Simulation summary

Sr2MgS3 in Pnma, no. 62, migration of the Mg interstitial, ion charge: 2, path: the easiest; r2SCAN on a learned potential's paths; migration barrier: 0.65 eV
TbMoO4F (0 1 0) surface in P2_1/c, no. 14, top layer O, then O, from the bulk band edges; HSE06 hybrid DFT (remark: 4f levels left out); electron affinity: 4.7 eV
pyrite-type SiP2 in Pa-3, no. 205, zinc dissolved at low concentration; r2SCAN meta-GGA (remark: it replaces Si; with a chemical potential of -0.43 eV for the replaced atom); heat of solution from its element: 0.22 eV
ErZn12 (1 0 0) surface in I4/mmm, no. 139, top layer Zn, then Zn and 4 Zn; r2SCAN meta-GGA; work function: 4.3 eV
orthorhombic LiTiO(PO4), (0 1 0) face, top layer half a plane of Li, then O; r2SCAN meta-GGA; surface energy: 1.0 J/m²
Mg2Mo3O8 in P6_3mc, no. 186, migration of the Mg vacancy, ion charge: 2, path: the easiest; HSE06 on a learned potential's paths; migration barrier: 1.11 eV
Ba2NdSbO6 in R-3, no. 148, K(Ba); HSE06 hybrid DFT (remark: further charges may be stable; 4f levels left out); transition level above valence band (+1/-1): 0.57 eV; transition level below conduction band (+1/-1): 5.16 eV
Si2(CN2)N2 in Aea2, no. 41, N(i); DD-RSH-CAM; transition level above valence band (+1/0): 2.71 eV; transition level below conduction band (+1/0): 4.75 eV; transition level above valence band (0/-1): 3.36 eV; transition level below conduction band (0/-1): 4.11 eV; transition level above valence band (-1/-2): 4.46 eV; transition level below conduction band (-1/-2): 3.01 eV
TmMoO4F in C2/m, no. 12, V(O), site 8j at 0.21 0.31 0.16; r2SCAN with HSE06 band edges (remark: further charges may be stable; 4f levels left out); transition level above valence band (+2/+1): 3.37 eV; transition level below conduction band (+2/+1): 1.85 eV; transition level above valence band (+1/0): 4.73 eV; transition level below conduction band (+1/0): 0.49 eV; transition level above valence band (0/-1): 5.04 eV; transition level below conduction band (0/-1): 0.18 eV
BaMgNiF6 (10-12) surface in P-31c, no. 163, top layer 4 F, then MgNi, from the bulk band edges; r2SCAN+U; electron affinity: 2.1 eV
Ho3Mn3Ga2Si in P-62m, (10-10) surface, ending in half a plane of Ho over Ga and Mn; r2SCAN meta-GGA; work function: 3.6 eV
Ti2NbSe6 in C2/m; r2SCAN+rVV10; layer thickness between outermost nuclei: 3.19 Å; layer strain when freed: 0.0 %; layer spacing in the crystal: 6.33 Å; shortest contact between layers: 3.75 Å